## spinel ZnSc2S4, Sc interstitial, under the most favorable growth conditions for the defect
r2SCAN with HSE06 band edges results
remark: further charges may be stable
formation energy with Fermi level at valence band top (charge +3): -3.02 eV
formation energy with Fermi level at valence band top (charge +2): -1.89 eV
formation energy with Fermi level at valence band top (charge +1): -0.57 eV
formation energy with Fermi level at valence band top (charge 0): 0.98 eV

## stannite Cu2CdGeSe4 in I-42m, Se vacancy, in the growth that favours it most
r2SCAN with HSE06 band edges results
remark: further charges may be stable
formation energy with Fermi level at valence band top (charge 0): 1.62 eV